Calculated properties

Formula & Symmetry & Theory & μ_0M_s [T] & Spin polarization ratio at the Fermi level [%] \\
\hline
tetragonal Mn₃Ni₁₂Cu & P4/mmm, tetragonal & r²SCAN & 1.23 & -60 \\
Ca4Pu3RuN8 & R-3m & r²SCAN & 0.52 & 100 \\